## Pd₁₀Au₂InBi₃ [Pmmm, #47]
DFT-PBEsol results
Pd₅AuIn₂–Pd₅AuBi₂ mixing energy (I4/mmm endmembers as reference): -13.93 meV per atom